Calculated properties

When heavily doped AlSb (F-43m) with 1.56% substitution of Al by Cd ([Cd] = 2.7×10²⁰ cm⁻³) (periodic array of neutral dopants, at the undoped r2SCAN+rVV10 lattice, no spin-orbit coupling) is calculated with LAK on r²SCAN geometries (remark: not checked against measurements), the dopant-induced energy shift of the lowest-lying state split from the valence-band edge is -0.297 eV, the spectral weight of the lowest sublevel of the split valence band edge is 13 %, the doping-induced shift of the second-lowest sublevel of the split valence band edge is 0.087 eV and the spectral weight (SW) of the second lowest of the levels split from the top of the valence band is 86 %.
We ran LAK on r²SCAN geometries on Zn$_{2}$SnO$_{4}$ (P$_{4122}$) with 12.5% of the Sn sites occupied by Ti (1.5×10²¹ cm⁻³) (periodic array of neutral dopants, at the undoped r2SCAN lattice, no spin-orbit coupling) (remark: not checked against measurements) and found that its dopant-induced energy shift of the lowest-lying state split from the valence-band edge is -0.010 eV, its spectral weight of the lowest sublevel of the split valence band edge is 71 %, its doping-induced shift of the second-lowest sublevel of the split valence band edge is 0.057 eV and its spectral weight (SW) of the second lowest of the levels split from the top of the valence band is 20 %.
When cubic SiC (3C, F-43m) with 6.25% of the silicon atoms replaced by lead (3.0×10²¹ cm⁻³) (periodic array of neutral dopants, at the undoped r2SCAN lattice, no spin-orbit coupling) is calculated with TASK on r²SCAN geometries (remark: not checked against measurements), the dopant-induced energy shift of the lowest-lying state split from the valence-band edge is -0.881 eV, the spectral weight of the lowest sublevel of the split valence band edge is 10 %, the doping-induced shift of the second-lowest sublevel of the split valence band edge is 0.056 eV and the spectral weight (SW) of the second lowest of the levels split from the top of the valence band is 82 %.
When heavily doped InAs (F-43m) with 3.12% substitution of As by Cl ([Cl] = 5.6×10²⁰ cm⁻³) (periodic array of neutral dopants, at the undoped r2SCAN+rVV10 lattice, site symmetry mm2, no spin-orbit coupling) is calculated with TASK on r²SCAN geometries (remark: not checked against measurements; the host is distorted throughout the cell), the dopant-induced energy shift of the lowest-lying state split from the valence-band edge is -0.097 eV, the spectral weight of the lowest sublevel of the split valence band edge is 59 %, the doping-induced shift of the second-lowest sublevel of the split valence band edge is 0.050 eV and the spectral weight (SW) of the second lowest of the levels split from the top of the valence band is 28 %.
We ran TASK on r²SCAN geometries on InGaZnO$_{4}$ (space group R3m) with 1.56% Se substitution on the O sublattice (7.7×10²⁰ cm⁻³) (crystal with Ga and Zn in separate layers, periodic array of neutral dopants, site beside 1 Ga and 3 Zn, at the undoped r2SCAN lattice, site symmetry 3m, no spin-orbit coupling) (remark: not checked against measurements; another form is close in energy, and other methods may prefer it; the valence band edge is ill-defined) and found that its dopant-induced energy shift of the lowest-lying state split from the valence-band edge is -0.148 eV, its spectral weight of the lowest sublevel of the split valence band edge is 61 %, its doping-induced shift of the second-lowest sublevel of the split valence band edge is 0.426 eV and its spectral weight (SW) of the second lowest of the levels split from the top of the valence band is 28 %.
We ran LAK on r²SCAN+rVV10 geometries on γ-InSe:N (R3m) with 3.12% of Se replaced by N (5.3 × 10^20 cm^-3) (bulk layered crystal, periodic array of neutral dopants, site beside 3 In (in its layer's upper half, along z), at the undoped r2SCAN+rVV10 lattice, site symmetry 3m, no spin-orbit coupling) (remark: not checked against measurements; another form is close in energy, and other methods may prefer it; its carriers are neither clearly free nor bound; the valence band edge is ill-defined) and found that its doping-induced energy shift of the lowest VBM sublevel, minority spin is -0.244 eV, its minority-spin spectral weight of the lowest level of the split valence band edge is 43 %, its energy of the second-lowest minority-spin VBM-derived level relative to the undoped VBM is 0.309 eV and its minority-spin spectral weight of the second-lowest level of the split valence band edge is 52 %.
When BP (F-43m) with Cd on 1.56% of the B sites (6.7×10²⁰ cm⁻³) (periodic array of neutral dopants, at the undoped r2SCAN lattice, no spin-orbit coupling) is calculated with DFT (r2SCAN) (remark: not checked against measurements; its carriers are neither clearly free nor bound; the valence band edge is ill-defined), the dopant-induced energy shift of the lowest-lying state split from the valence-band edge is -0.355 eV, the spectral weight of the lowest sublevel of the split valence band edge is 48 %, the doping-induced shift of the second-lowest sublevel of the split valence band edge is 0.397 eV and the spectral weight (SW) of the second lowest of the levels split from the top of the valence band is 49 %.
When P63mc 4H-SiC with 2.78% Tl occupancy of the C sublattice (1.3×10²¹ cm⁻³) (periodic array of neutral dopants, site beside 4 Si (hexagonal), at the undoped r2SCAN lattice, site symmetry 3m, no spin-orbit coupling) is calculated with LAK on r²SCAN geometries (remark: not checked against measurements; another form is close in energy, and other methods may prefer it), the energy shift on doping of the lowest component of the split valence band maximum in the majority-spin channel is -0.185 eV, the spectral wt. (lowest VB-edge sublevel, maj. spin) is 81 %, the shift of the second-lowest majority-spin VBM-derived level upon doping is 2.023 eV and the majority-spin spectral weight of the second-lowest level of the split valence band edge is 10 %.